DFT results

layered hexagonal (held flat) AlN with Li on 2.08% of the cation sites and Ti on 4.17% of the cation sites, stress-free, one quasi-random Al45Ti2LiN48 cell
functional: HSE06 on r2SCAN+rVV10 geometries
remark: not checked against measurements
energy relative to the wurtzite phase: 167.4 meV per formula unit

GaN with dual cation substitution by Zn (25%) and Mo (8.33%) in the layered-hexagonal (h-BN-type) phase, layers held planar, cell and ions relaxed to zero stress, single Ga32Zn12Mo4N48 SQS cell
functional: DFT-r2SCAN
remark: not checked against measurements; an electronic state is unsure; a structure has almost no gap, so the k-mesh may be too coarse; a structure wasn't relaxed in its final electronic state
energy relative to the wurtzite phase: 335.0 meV per formula unit

zinc blende AlN with In on 4.17% of the cation sites and Y on 4.17% of the cation sites, stress-free, one quasi-random Al44In2Y2N48 cell
functional: r2SCAN+rVV10
remark: not checked against measurements
energy relative to the wurtzite phase: 50.4 meV per formula unit

rock salt AlN with P on 2.08% of the anion sites, no external stress, supercell composition Al48PN47
functional: DFT (LDA)
remark: the same calculation in r2SCAN+rVV10 missed its lab check
energy relative to the wurtzite phase: 241.6 meV per formula unit

B1-phase ZnS with Mg occupying 16.7% of cation sites, cell and ions relaxed to zero stress, single Zn40Mg8S48 SQS cell
functional: r2SCAN+rVV10
remark: this method missed its lab check
energy relative to the wurtzite phase: 440.9 meV per formula unit